Calculated properties

1. CdHg₂Te₃ [P-3m1], in the Hg₂ZnTe₃ lattice: HISS computed band gap 0.00 eV
2. ordered Ge₂.₅Si₁.₅C₃ [Cm], +2% (001) biaxial strain: r²SCAN DOS within ~0.4 eV of EF 0.068 states/eV per atom, average of the two in-plane principal stresses (tension taken as positive) 5.770 GPa